First-principles data

1. cadmium-doped wurtzite ZnS (8.33% of cation sites), stress-free, one quasi-random Zn44Cd4S48 cell, lowest unconstrained path found for polarization reversal in 48 formula units: r2SCAN+rVV10 (remark: not checked against measurements) switching barrier E_b 84.0 meV per formula unit
2. ZrO2 (polar orthorhombic Pca2₁) doped with Mg on 6.25% of the cation sublattice and charge-balanced by vacancies on 3.12% of O sites, (001) film at +2% biaxial strain, one quasi-random Zr30Mg2O62 cell, uniform polarization reversal with oxygen crossing the cation planes, through Pbcm: DFT (r2SCAN) (remark: not checked against measurements; includes an atom's hop to another site) switching barrier E_b 172.0 meV per formula unit, energy of the switched state relative to the initial state, with the dopant sites unchanged 21.5 meV per formula unit, ferroelectric polarization P_s along c, half of the total reversal 2P_s 75.9 μC/cm²
3. wurtzite AlN with Mg on 16.7% of the cation sites and Hf on 16.7% of the cation sites, (0001) film at -3% biaxial strain, one quasi-random Al32Mg8Hf8N48 cell, uniform polarization reversal through the layered hexagonal structure: HSE06 on r2SCAN+rVV10 geometries (remark: not checked against measurements) switching barrier E_b 482.6 meV per formula unit
4. polar orthorhombic (Pca21) Hf0.75Zr0.25O2 with Ge on 3.12% of the cation sites, stress-free, one quasi-random Hf23Zr8GeO64 cell, uniform polarization reversal through the tetragonal structure: DFT (LDA) (remark: not checked against measurements) switching barrier E_b 44.2 meV per formula unit, energy of the switched state relative to the initial state, with the dopant sites unchanged -1.1 meV per formula unit, ferroelectric polarization P_s along c, half of the total reversal 2P_s 53.1 μC/cm²
5. Pca2₁ HfO2 with Si on 3.12% and Sn on 3.12% of the cation sites, stress-free, one quasi-random Hf30SiSnO64 cell, lowest unconstrained path found for polarization reversal in 32 formula units: HSE06 on r2SCAN+rVV10 geometries (remark: not checked against measurements) switching barrier E_b 30.6 meV per formula unit
6. wurtzite GaN with Ca on 8.33% of the cation sites and Nb on 4.17% of the cation sites, stress-free, one quasi-random Ga42Ca4Nb2N48 cell, uniform polarization reversal through the layered hexagonal structure: DFT (r2SCAN) (remark: not checked against measurements) switching barrier E_b 381.0 meV per formula unit, energy of the switched state relative to the initial state, with the dopant sites unchanged 4.6 meV per formula unit, ferroelectric polarization P_s along c, half of the total reversal 2P_s 126.0 μC/cm²
7. Hf0.5Zr0.5O2 (Pca2₁), (101) film at -1% biaxial strain, one quasi-random Hf16Zr16O64 cell, uniform polarization reversal with oxygen crossing the cation planes, through Pbcm: DFT (r2SCAN) (remark: not checked against measurements) switching barrier E_b 153.8 meV per formula unit, ferroelectric polarization P_s along c, half of the total reversal 2P_s 67.6 μC/cm²
8. wurtzite Al0.67Sc0.33N with 8.33% of the anions replaced by As, stress-free, one quasi-random Al32Sc16N44As4 cell, uniform polarization reversal through the layered hexagonal structure: DFT (LDA) (remark: not checked against measurements) switching barrier E_b 157.6 meV per formula unit, energy of the switched state relative to the initial state, with the dopant sites unchanged 6.3 meV per formula unit, ferroelectric polarization P_s along c, half of the total reversal 2P_s 106.0 μC/cm²
9. Li-P co-doped wurtzite GaN with 12.5% Li and 12.5% P on the cation sites, stress-free, one quasi-random Ga36Li6P6N48 cell, lowest unconstrained path found for polarization reversal in 48 formula units: r2SCAN+rVV10 (remark: not checked against measurements) switching barrier E_b 85.8 meV per formula unit
10. wurtzite ZnO with Na on 8.33% of the cation sites and In on 8.33% of the cation sites, stress-free, one quasi-random Zn40Na4In4O48 cell, lowest unconstrained path found for polarization reversal in 48 formula units: DFT (LDA) (remark: not checked against measurements) switching barrier E_b 56.2 meV per formula unit
11. polar orthorhombic (Pca21) ZrO2, (101) film at +1% biaxial strain, uniform polarization reversal with the polar and spacer layers swapping roles: DFT (r2SCAN) (remark: not checked against measurements; another path to the same state is lower) switching barrier E_b 65.2 meV per formula unit
12. ZrO2 (polar orthorhombic Pca2₁) doped with Ca on 6.25% of the cation sublattice and charge-balanced by vacancies on 3.12% of O sites, (001) film at +2% biaxial strain, one quasi-random Zr30Ca2O62 cell, uniform polarization reversal with oxygen crossing the cation planes, through Pbcm: HSE06 on r2SCAN+rVV10 geometries (remark: not checked against measurements; the polar phase is strongly distorted) switching barrier E_b 180.7 meV per formula unit